Calculated properties

transition-state theory with Eckart tunneling on r²SCAN-D4//ωB97X-D3(BJ) run on homogeneous gas reaction RhH(CO)4 + F → Rh(CO)4 + HF (abstraction by F) (remark: not checked against measurements; in ωB97M-V at 300 °C it's limited by collisions, so only an upper bound; overstated, as the saddle lies below the reactants) finished: log10(k∞/cm³ molecule⁻¹ s⁻¹) at 100 °C = -9.3, log10(k∞/cm³ molecule⁻¹ s⁻¹) at 200 °C = -9.2, log10(k∞/cm³ molecule⁻¹ s⁻¹) at 300 °C = -9.2, log10(k∞/cm³ molecule⁻¹ s⁻¹) at 400 °C = -9.1
ωB97M-V//ωB97X-D3(BJ) run on exchange reaction InCl3(g) + SiH(CH3)3(g) → InHCl2(g) + SiCl(CH3)3(g) (remark: not checked against measurements) finished: ΔHr(T = 298 K) = -29.9 kJ/mol, reaction free energy ΔG at 100 °C and 1 bar = -32.8 kJ/mol, reaction free energy ΔG at 200 °C and 1 bar = -34.2 kJ/mol, reaction free energy ΔG at 300 °C and 1 bar = -35.7 kJ/mol, reaction free energy ΔG at 400 °C and 1 bar = -37.3 kJ/mol
RPBE//rev-vdW-DF2 run on Al(CH3)Cl2_ads on cobalt (0001) (remark: the same calculation in rev-vdW-DF2 missed its lab check on binding energies; a bond is so stretched that an adsorbate may be little more than its pieces; some starts fell apart, so it may be short-lived) finished: ΔG of adsorption at 200 °C and a pressure of 10 Pa, harmonic adsorbate model = 0.75 eV, ΔG of adsorption at 300 °C and a pressure of 10 Pa, harmonic adsorbate model = 1.00 eV, ΔG of adsorption at 400 °C and a pressure of 10 Pa, harmonic adsorbate model = 1.25 eV
G0W0@ωB97X-D3(BJ)//ωB97X-D3(BJ) run on gaseous BHCl, name: chlorohydridoboron (remark: not checked against measurements) finished: EB of occupied level 1 (numbered from the HOMO, degenerate levels grouped) = 8.9 eV, EB of occupied level 2 (numbered from the HOMO, degenerate levels grouped) = 12.8 eV, EB of occupied level 3 (numbered from the HOMO, degenerate levels grouped) = 13.3 eV, EB of occupied level 4 (numbered from the HOMO, degenerate levels grouped) = 14.6 eV, EB of occupied level 5 (numbered from the HOMO, degenerate levels grouped) = 15.0 eV, EB of occupied level 6 (numbered from the HOMO, degenerate levels grouped) = 17.2 eV
HSE06-D3(BJ)//r²SCAN+rVV10 run on bare GaN(10-10), reaction AlMe3 → AlMe2* + Me* (dissociative adsorption), 0.99 nm² surface cell finished: theoretical HOMO–LUMO gap of the thin slab before reaction (including surface states) = 2.82 eV, E_HOMO − E_vac of the slab before the reaction step = -6.30 eV, pre-reaction slab LUMO (vs. vacuum) = -3.49 eV, theoretical band gap Eg of the thin slab with its surface states in the product-adsorbed configuration = 2.89 eV
HISS run on alpha-quartz SiO2 in P3221, F on O's site next to Hf on Si's site, net spin 1 μB at charge 0 and 0 μB at charge -1, in a metastable form at charge 0 (remark: one charge is never the lowest (negative U); it has rearranged away from the named sites; this method missed its lab check) finished: ε(−/0) − Ev = 5.10 eV, Ec − ε(−/0) = 3.87 eV
PBEsol on r²SCAN geometries run on nickel interstitial in amorphous Ga2O3, EF = E_CBM − Eg/2 (remark: not checked against measurements; a learned potential made the glass) finished: lowest-energy charge state = 2 e
DD-r²SCAN run on w-aluminium nitride, Ag-on-Al substitution (AgAl), net magnetization 2 μB (q = 0), 1 μB (q = -1) finished: configuration-coordinate difference ΔQ between the q = 0 and q = -1 equilibrium geometries = 1.02 amu^½ Å, largest single-atom relaxation between charge states 0 and -1 = 0.06 Å
DFT (r2SCAN) run on an extra Ru atom in amorphous GeSe, charge +4, Fermi level at mid-gap, mean over cells' lowest sites (remark: not checked against measurements; a learned potential made the glass; charge or spin leaves the guest in some cells) finished: solution energy referenced to bulk Ru = 1.18 eV, incorporation energy relative to an isolated Ru atom = -5.09 eV
r²SCAN+rVV10 run on LiF(100) facet, reaction Li* + F* + Hdmae(g) → Li(dmae)* + HF(g) (dmae = 2-dimethylaminoethoxide) at a top Li atom (originally bonded to 5 F), surface unit cell of 1.18 nm² (remark: not checked against measurements) finished: energy of reaction for ligand uptake = 0.67 eV
PBEsol on r²SCAN geometries run on hafnium(IV) oxide, lattice O atom given an initial recoil energy, baddeleyite-type monoclinic phase with a < b < c and β = 99°, 192-atom cell, T = 0 K, one run, primary knock-on atom bonded to 3 Hf, launched with 27.1 eV at ~3° off [100] and 34° from head-on with a bonded neighbour, aimed to miss the O atom 2.8 Å ahead by 1.1 Å (remark: not checked against measurements) finished: stored energy E_stored of the displacement damage after structural relaxation = 4.72 eV
harmonic transition-state theory on optB88-vdW//rev-vdW-DF2 run on the reaction CH3CHCH3* → CH3CCH3* + H* on Al/Cu-terminated η2-CuAl(001) (axes b < c < a) (remark: the same calculation in rev-vdW-DF2 missed its lab check on barriers) finished: log10 of the forward rate constant in s⁻¹ at 200 °C = -1.1, log10 of the forward rate constant in s⁻¹ at 300 °C = 1.5, log10 of the forward rate constant in s⁻¹ at 400 °C = 3.3, log10 kb (s⁻¹ per site, unit coverages) at 300 °C = 5.9
r²SCAN+rVV10 run on polar orthorhombic (Pca21) HfO2 with Be on 3.12% of the cation sites and compensating vacancies on 1.56% of the O sites, (111) film at -2% biaxial strain, one quasi-random Hf31BeO63 cell finished: density (ρ) = 10.526 g/cm3, effective frequency of the polar phonons = 326 cm⁻¹
ωB97X-D3(BJ) run on transition state of the gas-phase abstraction Ni(tmeda)Cl2 + F → Ni(CH3N(CH3)CH2CHN(CH3)CH3)Cl2 + HF, doublet path; tmeda: tetramethylethylenediamine (remark: spin-contaminated) finished: C···H separation in the bond undergoing cleavage = 1.17 Å, C-H Mayer bond order (breaking bond) = 0.69, bond-forming F···H distance = 1.59 Å, BO_Mayer(F–H) of the forming bond = 0.14
r²SCAN + T-matrix and Boltzmann transport run on β-gallium sesquioxide, Fe-on-Ga substitution (FeGa), octahedral Ga site, charge state +1, 2 unpaired electrons, no free-carrier scattering, 1×10²⁰ cm⁻³, direction-averaged (remark: this method missed its lab check on dopants that give free carriers; leaves out scattering by the defect's spin or reorientation; the change in the bonds probably reaches beyond the atoms calculated) finished: lattice thermal conductivity κL at 300 K in the mass-only approximation for defect scattering = 18.7 W m⁻¹ K⁻¹
r²SCAN+rVV10//rev-vdW-DF2 run on reaction MoCp(CO)2(NO)* → Mo(CO)2(NO)* + (Cp)* on Mo(110) precovered with 4.6 NH per nm², 1.75 nm² surface supercell (remark: the same calculation in rev-vdW-DF2 missed its lab check on clean surfaces' barriers; the barrier may be far too high, as the path may not begin at the reactant's lowest pose; DFT didn't follow the whole path; the clean surface's value is doubtful) finished: change in apparent activation energy relative to the clean surface, both measured from the gas phase = 0.69 eV